Computed values

* isolated Mn⁰–Re⁰ atom pair, lowest state found, referenced to the free atoms: scalar-relativistic ωB97M-V (remark: not checked against measurements) E_int at R = 0.7 Å 687.7 eV, E_int at R = 0.8 Å 382.6 eV, E_int at R = 0.9 Å 219.0 eV